Computed values

Calculations on the reaction HCOOH* → HCOO* + H* on Ru(0001) precovered with 1.3 (Cp) per nm² (1.59 nm² cell) with optB88-vdW//rev-vdW-DF2 (remark: not checked against measurements) yield a reaction energy (each species adsorbed separately) of -1.23 eV.